Calculated properties

optB86b-vdW gives a bilayer of WSSe (Se-W-S from the bottom) on MoSSe (Se-Mo-S from the bottom) sliding from AbA BcB to AbA CaC stacking (sites lettered from the bottom, anions in capitals, strained to a common lattice) (remark: not checked against measurements) an a of 3.229 Å, a change in the electrostatic potential jump, upper minus lower vacuum of 115.1 mV and a switchable vertical polarization in 2D (half the absolute difference in areal dipole density between the two states) of 0.510 pC/m.
rev-vdW-DF2 gives the SiCl* adlayer on HfSi(210) (Si termination, b < c < a) (1.07 nm² cell) (remark: not checked against measurements; lies above a mixture of thinner and denser layers in rev-vdW-DF2) an E_f/adsorbate (mean) at 5.6 per nm², gas references SiH4, HCl and H2 of -1.32 eV.
LAK on r2SCAN geometries gives an O atom (bonded to 1 In and 3 Zn; 3.18 Å from the defect) at interstitial H (charge -1; as a hydroxyl; nearest metals In at 2.5 Å, Zn at 2.6 Å, In at 2.8 Å, Zn at 2.8 Å and Zn at 2.8 Å) in a-InGaZnO4 at a low density of 4.75 g/cm³ (remark: such values missed their lab check; a learned potential made the glass; metals trap two of the electrons, and in HSE06 such forms are almost never as stable as charge +1; includes a lasting rearrangement of the glass; the sign means little, as η is near 1) a NQCC C_Q for ¹⁷O of 2.82 MHz.
ωB97M-V//ωB97X-D3(BJ) gives the gas-phase dissociative ionization e⁻ + HiPr-fmd → (CH3)2CHNCHNH + iPr⁺ + 2 e⁻ (parent molecule: N,N'-diisopropylformamidine) a reaction threshold energy from thermochemistry at 0 K of 10.68 eV.
HSE06-D3(BJ)//r2SCAN+rVV10 predicts that the reaction Al* + 3 F* + HCl(g) → Al vacancy + AlF2Cl(g) + HF(g) at a top Al atom (originally bonded to 5 F) on AlF3 in the amorphous phase (1.39 nm² cell) (remark: r2SCAN+rVV10 missed its lab check on which materials etch; one site of one small amorphous model) has an overall reaction energy per atom removed of 4.08 eV.
DFT (r2SCAN) predicts that a single Co impurity in OSG (SiCOH) with a CH3/Si ratio of 1 (charge +2, Fermi level at mid-gap, mean over cells' lowest sites) (remark: not checked against measurements; the glass is a bond-switching model) has a solution energy referenced to bulk Co of 4.81 eV and a formation energy with μ_Co set to the energy of an isolated Co atom of 0.18 eV.
DFT (r2SCAN) predicts that a Ga atom (bonded to 4 O; 3.21 Å from the defect) at an O vacancy holding one H (charge +1; as H on metal; the missing O was bonded to 1 In, 1 Ga and 2 Zn; nearest metals Zn at 2.0 Å, Zn at 2.0 Å, In at 2.5 Å, Ga at 2.9 Å and Ga at 3.2 Å) in amorphous 3:1:2 indium-gallium-zinc oxide (remark: such values missed their lab check; a learned potential made the glass) has a ⁷¹Ga QCC (C_Q) of 11.0 MHz and an asymmetry parameter η of the electric field gradient tensor of 0.71.
harmonic transition-state theory on RPBE//rev-vdW-DF2 gives CH3CH(CH3)OH(ads) → CH3CH(CH2)OH(ads) + H(ads) on the W(110) surface a log10 of the rate constant of the forward reaction in s⁻¹ at 200 °C of 3.8, a log10 of the rate constant of the forward reaction in s⁻¹ at 300 °C of 5.2, a log10 of the rate constant of the forward reaction in s⁻¹ at 400 °C of 6.2, a log₁₀(k_−1/s⁻¹), reverse step, per site with θ = 1 for each reacting adsorbate, T = 300 °C of 2.9 and a log10 of the reaction probability per gas-surface collision at 300 °C of -9.5.
ωB97M-V//ωB97X-D3(BJ) gives WO2Cl2 + CH3 → WO2Cl + CH3Cl (abstraction, gas phase) (remark: this method missed its lab check on transition metals' reaction enthalpies; strong spin-orbit coupling is left out) a ΔH of reaction at 298 K of 82.1 kJ mol⁻¹, a ΔGr at 1 bar and 100 °C of 73.7 kJ mol⁻¹, a ΔGr at 1 bar and 200 °C of 72.1 kJ mol⁻¹, a ΔGr at 1 bar and 300 °C of 70.8 kJ mol⁻¹ and a ΔGr at 1 bar and 400 °C of 69.7 kJ mol⁻¹.
r2SCAN+rVV10 gives an isolated slab with 5 metal-atom layers built from bulk ferroelectric Pca21 ZrO2 in the (101) orientation (polar axis c, bare, faces named by its polarization as cut) (remark: not checked against measurements) a relative energy of the parent bulk polymorph, referenced to bulk monoclinic P21/c of 34.8 meV per cation.
r2SCAN+rVV10 predicts that the reaction O-H* + SiMe3(NEt2) → O-SiMe2(NEt2)* + CH4 (first ligand exchange) on hydroxylated (101) surface of α-cristobalite SiO2, 4.9 OH nm⁻², all single silanols (1.63 nm² cell) has a new Si-O bond length in the product of 1.67 Å.
HSE06 (partly with r2SCAN force constants) + T-matrix and Boltzmann transport gives yttrium substituting for boron in cubic boron arsenide (neutral, Y relaxed off the site, like an interstitial beside a vacancy, 1e20 defects/cm³, 300 K, relaxation-time approximation) (remark: the same calculation in r2SCAN missed its lab check; from a small supercell, whose images affect the defect strongly) a frequency below which phonons carry 50% of the heat of 1.6 THz and a MFP at the 50% point of the phonon thermal conductivity accumulation function of 1200 nm.
DFT (r2SCAN) predicts that the vacancy-hydrogen pair (v_O–H_i) in Si2N2O (disilicon dinitride oxide) [Cmc21, #36] (charge -1, C1 symmetry, local vibrational mode: the highest of 2, mainly a stretch of Si-H) has a harmonic frequency shift on replacing the defect's hydrogen with deuterium of -526.8 cm^-1, a harmonic H/D frequency ratio with the defect's H replaced by D of 1.394 and a ²⁸Si→³⁰Si isotope shift of the harmonic frequency for one Si atom 1.55 Å from the defect's H of -1.3 cm^-1.
LC-ωPBE predicts that a Si dangling bond (backed by three Si, a centre of the Pb family) near the interface of Si(110) surface covered with SiO2 (0.7 Å into the Si from interface 2, total charge 0, reaction: Si• + HF → Si-F + H) (remark: one path at one site in one model; the released atom ends up bonded, not free; an end point may not be fully relaxed; the path dips below its start; not checked against measurements) has an energy change from the isolated neutral dangling bond and gaseous HF to the initial state of 0.50 eV.
harmonic transition-state theory on rev-vdW-DF2 predicts that the elementary step CHNH* + * → HCN* + H* on θ-CuAl2(001) with Al termination (remark: this method missed its lab check on barriers) has a log10 of the rate constant of the forward reaction in s⁻¹ at 200 °C of -2.6, a log10 of the rate constant of the forward reaction in s⁻¹ at 300 °C of 0.1 and a log10 of the rate constant of the forward reaction in s⁻¹ at 400 °C of 2.1.
DFT (r2SCAN) gives an O atom (bonded to 1 Ga and 2 Zn; 3.25 Å from the defect) at an O vacancy (charge 0; the missing O was bonded to 1 Ga and 2 Zn; nearest metals Ga at 1.5 Å, Zn at 1.6 Å, Zn at 2.0 Å, Zn at 3.5 Å and Zn at 3.6 Å) in amorphous 1:1:2 indium-gallium-zinc oxide (remark: not checked against measurements; a learned potential made the glass; with the core hole its sign may differ) an O 1s BE shift (initial state only) vs. mean O BE of the defect-free film of -0.08 eV and an initial-state contribution to the O 1s binding energy shift, referenced to the same atom with no defect present of -0.13 eV.
hybrid DFT (HSE06) predicts that CoWB [Pnma, #62] (r2SCAN structure, axes b < a < c) has a ⟨vF⟩ of 4.09 ×10⁵ m/s.
LAK predicts that CrB-type AlZr [Cmcm, #63] (remark: not checked against measurements) has a Fermi surface area (both spin channels included) of 23.4 Å⁻², a ⟨vF⟩ of 5.56 ×10⁵ m/s and a N(EF) of 0.556 states/(eV atom).
hybrid DFT (HSE06) predicts that oxygen interstitial in an amorphous Al2O3 capacitor stack with Ru(0001) electrodes (8.3 Å from the electrode's outer plane at interface 1, in the amorphous Al2O3, 10.5×10¹³ per cm²) (remark: one site in one model; run without spin) has a defect charge q for the Fermi level at that of the electrode of -2 e, a Bader electrons gained by the electrode from the defect of -0.82, a closest-neighbor bond length of the O atom, to Al of 1.79 Å and a Q_Bader(O) of -1.72 e.
rev-vdW-DF2 with spin-orbit coupling gives a stack of MoS2, WS2 and WS2 (bottom to top) in AbA CaC BcB stacking (sites lettered from the bottom, anions in capitals, strained to a common lattice) (remark: not checked against measurements) a vacuum-aligned VBM at Γ (upper-side vacuum) of -5.380 eV, a wavefunction weight on layer 1 from the bottom at the valence band edge Ev of 20 %, a wavefunction weight on layer 2 from the bottom at the valence band edge Ev of 61 %, a wavefunction weight on layer 3 from the bottom at the valence band edge Ev of 19 %, a CBM energy at 0.53 of the distance from Γ to K, referenced to the top-surface vacuum level of -4.322 eV and a fraction of the CBM state localized on layer 1 from the bottom of 31 %.
r2SCAN+rVV10 predicts that one Ag atom on free-standing monolayer 1H-MoS2 with two S vacancies, one in each face and as close as they can be, at 6% biaxial tension (where it lands) (remark: this method missed its lab check) has a distance from the sheet's mid-plane of 1.94 Å.
RPBE-D3//r2SCAN+rVV10 predicts that AlMe3 adsorbed on fluorinated anatase TiO2(001), with 4.7 terminal F per nm² (coverage 0.78 per nm², reacted: split into AlCH3 (on F and O) and C2H6 (unbound), 2 Al-C bonds opened and 1 C-C bond formed) (remark: not checked against measurements; electrons probably enter the slab's conduction band, so it's sensitive to the cell and method; the real surface's reconstruction is left out; counts from the monomer, though the vapour can be largely dimers; other products may be lower) has an E_ads for reactive adsorption from the gas phase (negative if exothermic) of -2.49 eV.
r2SCAN on HSE06 geometries gives a fluorine interstitial defect in GaN (gallium(III) nitride) (charge 0, spin 1/2, about Cs symmetry, nucleus: Ga with 4 N at 1.88 to 1.95 Å, 1.88 Å from the atom with the most spin) (remark: this charge is never the stable one; the isotropic part lacks core polarization; in a test radical the isotropic part was over 25% off the all-electron value) a ⁶⁹Ga isotropic hyperfine coupling of -108 MHz and a dipolar hyperfine coupling T(⁶⁹Ga) (A∥ = A_iso + 2T) of 1.77 MHz.
scalar-relativistic Hartree-Fock gives an isolated pair of neutral Sb and W atoms (lowest electronic state found, relative to the separate atoms) (remark: not checked against measurements) a pair interaction energy at an interatomic distance of 0.9 Å of 465.2 eV and a pair interaction energy at an interatomic distance of 1 Å of 298.0 eV.
rev-vdW-DF2//r2SCAN+rVV10 gives the reaction 1/2 N2(g) → N(surface) on initially bare NiAl(110), after adsorbing 17.3 N per nm² (0.92 nm² cell) (remark: r2SCAN+rVV10 missed its lab check; a rebuilt layer, which a real surface needn't reach) an average ΔE of reaction over the coverage range from zero to the present coverage of -0.47 eV and a mean energy of reaction for raising the coverage from 13.0 per nm² to this value of -0.16 eV.
LAK on r2SCAN geometries gives an O atom (bonded to 2 In and 2 Zn; to 1 In and 3 Zn without the defect; 3.62 Å from the defect) at interstitial H (charge +1; as a hydroxyl; nearest metals In at 2.3 Å, Zn at 2.5 Å, In at 2.6 Å, In at 2.6 Å and In at 2.9 Å) in amorphous oxide of In and Zn in the atomic ratio 1:1 (remark: such values missed their lab check; a learned potential made the glass) a NQCC C_Q for ¹⁷O of 2.91 MHz.
ωB97M-V//ωB97X-D3(BJ) gives the gas-phase DEA reaction WOS + e⁻ → WO + S⁻ (remark: not checked against measurements; a ground state's spin is unsure; spin-contaminated) a reaction threshold energy from thermochemistry at 0 K of 2.50 eV.
rev-vdW-DF2 predicts that gaseous Ni(tmeda)(acac)2 (from the crystal with space group Pc, 2 formula units per primitive cell) has a molecular dipole moment of 2.55 D, a Ni-O bond length (avg.) of 2.016 Å and a Ni-N bond length (avg.) of 2.180 Å.
DFT (r2SCAN) gives the hydrogen-hydrogen pair (H_i–H_i) in α-aluminum oxide (charge 0, Ci symmetry) a d(H–H) at the defect of 0.712 Å and a net spin magnetic moment of 0 Bohr magnetons.
DD-r2SCAN gives a tellurium-vacancy complex (Te_Si–v_Si) in Si (silicon) (net spin 1 μB at charge -1 and 0 μB at charge -2) (remark: it has rearranged away from the named sites; other motions may carry the capture; the carrier moves to other atoms on the way, and a lower barrier may exist; one vibration describes it poorly; such barriers missed their lab check, and real ones can be far lower) a Marcus barrier for hole capture in charge state -2 of 0.48 eV.
PBE0-D3(BJ)/SMD//B3LYP-D4 with 12 explicit outer waters predicts that the deprotonation of [Cu(OH)3(H2O)] to [Cu(OH)4]⁻ and H⁺ in aqueous solution (remark: the same calculation in ωB97M-V/SMD missed its lab check; the method's mean absolute error on like measurements is 2.2 log units) has a dissociation constant (pKa, 25 °C) of 4.2.
PBEsol + Boltzmann transport with a constant relaxation time gives AlAu4 [P213, #198] (r2SCAN structure) (remark: the same calculation in r2SCAN missed its lab check on Hall coefficients for a constant mean free path; the mean Hall coefficient's sign depends on the scattering that is assumed) an ordinary RH at 295 K (low-field limit, negative if electron-like) of -3.61 ×10⁻¹⁰ m³/C.